Task: estimate the DFT (PBEsol) result for the band of the scissor of SiH2 bonded to two Ge (2 modes per cell) at the reacting site before the step H* + H* → H2(g) (with both atoms from the first of two neighbouring top atoms that aren't dimerised (SiH-H and SiH-H); each site atom also has an outer H) on H-covered Ge(001)-2×1, with its top layer of Si (cell area 2.6 nm²) (remark: not checked against measurements).
Answer: infrared intensity (per cell, field normal to the surface) 25 km/mol

Task: estimate the DFT (PBEsol) result for the band of the bend of SiH bonded to three Si (4 modes per cell) at the reacting site after the step SiH3CH3(g) → SiH2CH3* + H* (at two bonded surface atoms (bare Si and bare Si)) on (110)-oriented silicon with hydrogen surface termination outside the reaction site (cell area 1.3 nm²) (remark: not checked against measurements; the product may have lower forms; rough, from few k-points).
Answer: infrared intensity (per cell, summed over both in-plane directions) 1100 km/mol

Q: What does r²SCAN+rVV10 give for the band of the Si-H stretch of SiH3 bonded to Si (the higher in wavenumber of 2 such; one mode per cell) at the reacting site after the step Si2H6(g) → Si2H5* + H* (at the two atoms of one dimer (bare Si and bare Si)) on clean Si0.25Ge0.75(001)-2×1 (cell area 2.5 nm²) (remark: not checked against measurements; this method's intensities are noisy on Si and Ge, and weak ones by twofold or more; the product may have lower forms)?
A: The infrared intensity (per cell, field normal to the surface) is 6.0 km/mol.

Q: What does r²SCAN+rVV10 give for the band of the Si-O stretch of OH bonded to Hf and Si (mixed with the motion of the slab's own bonds; one mode per cell) at the reacting site before the step O-HfCl3* + N2H4 → O-HfCl2(NHNH2)* + HCl (earlier: HfCl4 binds at O-H and loses Cl as HCl) on (101)-oriented alpha-cristobalite SiO$_{2}$ with 4.9 Q3 Si-OH surface sites per nm² (cell area 1.6 nm²) (remark: not checked against measurements; less sure, as it couples to atoms that were held)?
A: The infrared intensity (per cell, field normal to the surface) is 40 km/mol.

Q: What does DFT (PBEsol) give for the band of the antisymmetric C-H stretch of CH3 bonded to N (the 3rd highest in wavenumber of 3 such; 4 modes per cell) at the reacting site after the step N-H* + HfCp(NMe2)3 → N-Hf(C5H5)(NMe2)2* + HNMe2 on β-Si$_{3}$N$_{4}$(0001) surface terminated with 6.0 NH$_{2}$ and 6.0 NH per nm² (cell area 1.5 nm²) (remark: not checked against measurements; the product may have lower forms)?
A: The infrared intensity (per cell, field normal to the surface) is 23 km/mol.

Q: What does rev-vdW-DF2 give for the band of the bend of OH bonded to Ga (mixed with the bend of OH bonded to two Ga; the 3rd highest in wavenumber of 4 such; one mode per cell) on hydroxylated β-Ga$_{2}$O$_{3}$(010) (5.8 terminal OH/nm², 5.8 bridging OH/nm²) (cell area 1.4 nm²) (remark: not checked against measurements)?
A: The infrared intensity (per cell, field normal to the surface) is 10 km/mol.

Task: estimate the rev-vdW-DF2 result for the band of the O-H stretch of weakly hydrogen-bonded OH bonded to two Hf (one mode per cell) at the reacting site after the step O-H* + HfI4 → O-HfI3* + HI on HfO$_{2}$($\bar{1}$11) (monoclinic, hydroxylated, terminal OH 2.3/nm², bridging OH 2.3/nm²) (cell area 1.3 nm²) (remark: not checked against measurements; the product may have lower forms).
Answer: infrared intensity (per cell, field normal to the surface) 1.7 km/mol

Task: estimate the DFT (PBEsol) result for the band of the antisymmetric C-H stretch of CH3 bonded to Si (the higher in wavenumber of 2 such; 2 modes per cell) at the reacting site after the step SiMe3(NMe2) → SiMe3* + NMe2* on bare AlN(10-10) (cell area 0.9 nm²) (remark: not checked against measurements; the product may have lower forms; rough, from few k-points).
Answer: infrared intensity (per cell, summed over both in-plane directions) 5.1 km/mol

Task: estimate the DFT (PBEsol) result for the band of the bend of OH bonded to two Al (the 4th highest in wavenumber of 4 such; one mode per cell) at the reacting site after the step O-H* + O-HfCl3* → (O)2HfCl2* + HCl (earlier: HfCl4 binds at O-H and loses Cl as HCl) on hydroxylated α-Al2O3(0001), with 15.3 bridging OH per nm² (1.4 nm² cell) (remark: not checked against measurements; the product may have lower forms; less sure, as it couples to atoms that were held).
Answer: infrared intensity (per cell, field normal to the surface) 0.7 km/mol

Q: What does rev-vdW-DF2 give for the band of the symmetric C-H stretch of CH3 bonded to Si (3 modes per cell) at the reacting site after the step Si-H* + SiMe3(NMe2) → Si-SiMe3* + HNMe2 on 4H-SiC(0001) with one Si–H bond at every outermost Si atom (cell area 1.0 nm²) (remark: not checked against measurements; the product may have lower forms)?
A: The infrared intensity (per cell, field normal to the surface) is 15 km/mol.

Q: What does rev-vdW-DF2 give for the band of the B-F stretch of F bonded to B (one mode per cell) at the reacting site before the step F* + BF2* → BF3 (earlier: BF3 dissociates at its bond to F) on bare Ru(0001) (1.0 nm² cell) (remark: not checked against measurements)?
A: The infrared intensity (per cell, field normal to the surface) is 99 km/mol.

Task: estimate the DFT (PBEsol) result for the band of the antisymmetric Hf-Cl stretch of Cl bonded to Hf (2 modes per cell) at the reacting site after the step HfCl4 → HfCl3* + Cl* on bare Al(111) (1.1 nm² cell) (remark: not checked against measurements; the product may have lower forms).
Answer: infrared intensity (per cell, field normal to the surface) 3.1 km/mol

Task: estimate the DFT (PBEsol) result for the band of the umbrella of CH3 bonded to N (mixed with the antisymmetric deformation of CH3 bonded to N; 7 modes per cell) at the reacting site after the step Si-H* + Hf(NMe2)4 → Si-Hf(NMe2)3* + HNMe2 on (2×1)-reconstructed Si$_{0.5}$Ge$_{0.5}$(100) surface with each dimer atom capped by a single H (cell area 1.2 nm²) (remark: not checked against measurements; one random arrangement of the alloy; the product may have lower forms).
Answer: infrared intensity (per cell, field normal to the surface) 7.7 km/mol